Simulation summary

ZnCdAl4O8 (space group F-43m), neutral Cd-on-Al antisite, 28-atom cell by DFT (PBEsol) -> average outward breathing displacement of the defect's nearest neighbours 0.239 Å, greatest distance moved by any host atom 0.311 Å
AlInN2 (space group P3m1, trigonal), neutral vacant In site (Va_In) (site 1 of 3), simulation box of 36 atoms by DFT (r2SCAN) -> average outward breathing displacement of the defect's nearest neighbours 0.057 Å, greatest distance moved by any host atom 0.160 Å
ZrHf3Se6Te2 (space group Pm, monoclinic), neutral vacant Se site (Va_Se) (site 5 of 6), simulation box of 24 atoms by PBE+D3(BJ) -> average outward breathing displacement of the defect's nearest neighbours 0.066 Å, greatest distance moved by any host atom 0.080 Å
AlGaInAs3 (space group P3m1, trigonal), neutral vacant Al site (Va_Al), simulation box of 24 atoms by DFT (PBEsol) -> average outward breathing displacement of the defect's nearest neighbours -0.218 Å, greatest distance moved by any host atom 0.343 Å
C15 ZrZn2 (space group Fd-3m), neutral Zn-on-Zr antisite, 24-atom cell by DFT (r2SCAN) -> average outward breathing displacement of the defect's nearest neighbours 0.003 Å, greatest distance moved by any host atom 0.141 Å
MgTaNbO6 (space group P42nm), neutral O vacancy (site 2 of 3), 36-atom cell by DFT (r2SCAN) -> average outward breathing displacement of the defect's nearest neighbours 0.150 Å, greatest distance moved by any host atom 0.183 Å
Zr3Ti2N5 (space group R-3m), neutral N vacancy (site 1 of 3), 40-atom cell by DFT (PBE) -> average outward breathing displacement of the defect's nearest neighbours 0.069 Å, greatest distance moved by any host atom 0.103 Å
C15 Mo2Zr, neutral vacant Mo site (Va_Mo), simulation box of 24 atoms by DFT (PBE) -> average outward breathing displacement of the defect's nearest neighbours -0.105 Å, greatest distance moved by any host atom 0.105 Å
ZnHg2TeS2 (space group Cm, monoclinic), neutral Hg-on-Te antisite defect (Hg_Te), simulation box of 30 atoms by DFT (r2SCAN) -> average outward breathing displacement of the defect's nearest neighbours 0.099 Å, greatest distance moved by any host atom 0.274 Å
SnAuNa2 (space group F-43m, cubic), neutral vacant Au site (Va_Au), simulation box of 32 atoms by DFT (PBEsol) -> average outward breathing displacement of the defect's nearest neighbours -0.011 Å, greatest distance moved by any host atom 0.132 Å
MoW2NbS8 (space group Pmm2, orthorhombic), neutral Mo-on-W antisite defect (Mo_W) (site 2 of 2), simulation box of 24 atoms by PBE+D3(BJ) -> average outward breathing displacement of the defect's nearest neighbours -0.001 Å, greatest distance moved by any host atom 0.006 Å
SrSn2As2 (space group R-3m), neutral As vacancy, under +1.6% of biaxial strain in the (0001) plane, 35-atom cell by DFT (PBEsol) -> average outward breathing displacement of the defect's nearest neighbours -0.058 Å, greatest distance moved by any host atom 0.153 Å
CuAu-ordered InAlAs2 (space group P-4m2), neutral As vacancy, 32-atom cell by DFT (PBEsol) -> average outward breathing displacement of the defect's nearest neighbours -0.202 Å, greatest distance moved by any host atom 0.562 Å
Zn2MgS2Se (space group P3m1, trigonal), neutral vacant S site (Va_S) (next to 4 Zn), simulation box of 24 atoms by DFT (PBEsol) -> average outward breathing displacement of the defect's nearest neighbours -0.100 Å, greatest distance moved by any host atom 0.705 Å
In4Ga2P3As3 (space group P1), neutral In vacancy (site 1 of 4), 24-atom cell by DFT (r2SCAN) -> average outward breathing displacement of the defect's nearest neighbours -0.125 Å, greatest distance moved by any host atom 0.472 Å
W3TaS4Se4 (space group P3m1, trigonal), neutral vacant W site (Va_W) (next to 6 S), simulation box of 36 atoms by PBE+D3(BJ) -> average outward breathing displacement of the defect's nearest neighbours 0.039 Å, greatest distance moved by any host atom 0.299 Å
MoSeTe (space group P-6m2, hexagonal), neutral vacant Mo site (Va_Mo) (next to 6 Te), simulation box of 24 atoms by rev-vdW-DF2 -> average outward breathing displacement of the defect's nearest neighbours -0.097 Å, greatest distance moved by any host atom 0.102 Å
Y2CeH9 (space group P-3m1), neutral H vacancy (next to 1 Ce, 10 H and 3 Y), 36-atom cell by DFT (PBEsol) -> average outward breathing displacement of the defect's nearest neighbours -0.171 Å, greatest distance moved by any host atom 0.818 Å
Hg2SeTe (space group P3m1, trigonal), neutral Se-on-Hg antisite defect (Se_Hg) (next to 1 Se and 3 Te), simulation box of 36 atoms by DFT (PBEsol) -> average outward breathing displacement of the defect's nearest neighbours 0.070 Å, greatest distance moved by any host atom 0.223 Å
ZrCdSb2 (space group P3m1, trigonal), neutral vacant Zr site (Va_Zr), simulation box of 36 atoms by DFT (PBE) -> average outward breathing displacement of the defect's nearest neighbours -0.034 Å, greatest distance moved by any host atom 0.192 Å
HfSi3O8 (space group P2, monoclinic), neutral vacant Si site (Va_Si) (site 1 of 3), simulation box of 24 atoms by DFT (PBE) -> average outward breathing displacement of the defect's nearest neighbours 0.155 Å, greatest distance moved by any host atom 0.335 Å
InAgSTe (space group R3m, rhombohedral), neutral Ag-on-S antisite defect (Ag_S), simulation box of 28 atoms by DFT (PBEsol) -> average outward breathing displacement of the defect's nearest neighbours 0.060 Å, greatest distance moved by any host atom 0.152 Å
MoTaN2 (space group P-3m1, trigonal), neutral Ta-on-Mo antisite defect (Ta_Mo), simulation box of 36 atoms by DFT (LDA) -> average outward breathing displacement of the defect's nearest neighbours -0.001 Å, greatest distance moved by any host atom 0.033 Å
Al5Ti3 (space group Pmmm, orthorhombic), neutral Ti-on-Al antisite defect (Ti_Al) (site 2 of 4), simulation box of 32 atoms by DFT (PBEsol) -> average outward breathing displacement of the defect's nearest neighbours -0.010 Å, greatest distance moved by any host atom 0.042 Å